Simulation summary

Within RPA@PBEsol, MnRhCoAl [F-43m] (remark: doubtful: it includes the strain energy of another functional's geometry) is found to have a formation energy of -0.5 eV per atom.
GeIrPdSiTi2 [Pm] (periodic 1/1 multilayer) was studied in DFT (PBEsol), where its volume equals 15 Å³ per atom.
BaCoLa2 [R3m] was studied in HSE06 hybrid DFT, where its formation energy equals 0.1 eV per atom.
ordered Ba0.5Sr0.5Ag2Al [Amm2] (periodic 1/1 multilayer) was studied in PET-OMat-S (machine-learned potential), where its bulk modulus equals 35 GPa.
A15 AuTa3 was studied in DFT (PBEsol), where its formation energy equals -0.1 eV per atom.
Hg2SnGeAs2P2 [P-4] (2 + 2 superlattice) was studied in DFT (PBEsol), where its formation energy equals 0.0 eV per atom.
Within BEEF-vdW, Hf2Ta2InGa [P2/m] (1 + 1 superlattice) is found to have a density of states within about 0.4 eV of the Fermi level of 0.688 states/eV per atom.
A two-dimensional (2D) nanosheet of Ga2Mn2Se5 (bilayer, parallel stacking, Se over Ga) was studied in r2SCAN+rVV10, where its calculated band gap equals 0.0 eV.
Within r2SCAN meta-GGA, ordered ZnSe0.25Te0.75 [R3m] is found to have an onset of strong absorption (10 per μm) of 2.899 eV, a reflectance at 589 nm of 25.46 %, a refractive index at 589 nm of 3.034, an extinction coefficient at 589 nm of 0.088, a refractive index at 193 nm of 1.962 and an extinction coefficient at 193 nm of 2.270.
AgGeY [P63/mmc] was studied in r2SCAN meta-GGA, where its formation energy equals -0.7 eV per atom.
Within HISS, InBr [Fm-3m] is found to have an electron effective mass of 0.28 electron masses.
AgIr2Mo4Pt [Pmm2] was studied in DFT (PBEsol), where its density of states within about 0.4 eV of the Fermi level equals 0.597 states/eV per atom.
CaIrO3 [Cmcm] was studied in HSE06 hybrid DFT, where its formation energy equals -1.7 eV per atom.
Within DFT (PBEsol), ordered Cs2.5K0.5Sb0.5As0.5 [P3m1] (periodic 2/2 multilayer) is found to have a density of states within about 0.4 eV of the Fermi level of 0.504 states/eV per atom.
Within M06-SX, Br2CsF4HfRb [Cm] (periodic 1/1 multilayer) is found to have a calculated band gap of 6.4 eV.
Within MACE-MPA-0 (machine-learned potential), LaAuO2 [P63/mmc] is found to have a formation energy of -2.3 eV per atom.
ordered Si0.5Ge0.5S2 [I-4] (periodic 1/1 multilayer) was studied in DFT (PBEsol), where its formation energy equals -0.5 eV per atom.
Sn2MoWO8 [Imm2] (1 + 1 superlattice) was studied in DFT (PBEsol) (remark: doubtful), where its reflectance at 589 nm equals 8.588 %, its refractive index at 589 nm equals 1.541, its extinction coefficient at 589 nm equals 0.535, its refractive index at 193 nm equals 1.920 and its extinction coefficient at 193 nm equals 1.085.
Within r2SCAN-L, Cs2Tl2NiPdSe4 [Pmn21] (2 + 2 superlattice) is found to have an electron effective mass of 0.69 electron masses.
A sheet of Te2Se (two layers, parallel, Te over Te) was studied in HSE06+D3 (remark: doubtful: a label or description may not fit the structure that was computed), where its height between the outermost atoms equals 9.819 Å and its spacing of the two layers' centres equals 6.405 Å.
Co4Ni4N [I4/mmm] (1 + 1 superlattice) was studied in SOGGA, where its density of states within about 0.4 eV of the Fermi level equals 1.331 states/eV per atom, its spin polarisation near the Fermi level equals -58.54 % and its largest spin moment on one atom equals 1.253 μB.
Within PET-MAD-S 1.6 (machine-learned potential), TaTiRu2 [Pmma] (1 + 1 superlattice) is found to have a formation energy of -0.3 eV per atom.
Within r2SCAN meta-GGA, ordered SrSbO2Br0.5Cl0.5 [P-1] (periodic 2/2 multilayer) is found to have a hole mass (harmonic mean over directions) of 1.202 m_e.
Within r2SCAN meta-GGA, AsMg2PSr [Cmme] (periodic 2/2 multilayer) is found to have a calculated band gap of 0.9 eV.
CoInPd2Sb [P-6m2] was studied in PET-OMat-S (machine-learned potential), where its shear modulus (Hill average) equals 40.06 GPa, its Young's modulus (Hill average) equals 108.0 GPa, its elastic constant C11 equals 179.9 GPa, its elastic constant C12 equals 117.1 GPa, its elastic constant C13 equals 75.23 GPa and its elastic constant C33 equals 177.7 GPa.
C4LaY [P4/mmm] (periodic 1/1 multilayer) was studied in r2SCAN meta-GGA, where its density of states within about 0.4 eV of the Fermi level equals 0.275 states/eV per atom.
PbSnW6 [Pm-3] (periodic 1/1 multilayer) was studied in WC, where its reflectance at 589 nm equals 56.79 %, its refractive index at 589 nm equals 4.447, its extinction coefficient at 589 nm equals 3.391, its refractive index at 193 nm equals 2.030 and its extinction coefficient at 193 nm equals 2.346.
Within HISS, Ag2AlO4Sc [P2/m] (periodic 3/3 multilayer) is found to have an electron effective mass of 0.61 electron masses.
Within PET-OMat-S+D3(BJ) (machine-learned potential), wurtzite CdTe [P63mc] is found to have a shear modulus (Hill average) of 12.22 GPa, a Young's modulus (Hill average) of 33.31 GPa, an elastic constant C11 of 57.71 GPa, an elastic constant C12 of 35.40 GPa, an elastic constant C13 of 27.59 GPa and an elastic constant C33 of 68.20 GPa. Experimentally, CdTe (F-43m) has a shear modulus of 14.2 GPa and a Young's modulus of 36.5 GPa (polycrystal, 298 K, hot-pressed Irtran).
Ag2O3 [Fdd2] was studied in evGW0@r2SCAN, where its calculated band gap equals 1.3 eV.
ordered GaP0.5Sb0.5 [Cm] was studied in DFT-LDA, where its volume equals 24 Å³ per atom.
Ga2O5Zn2 [R3m] was studied in r2SCAN meta-GGA, where its volume equals 11 Å³ per atom.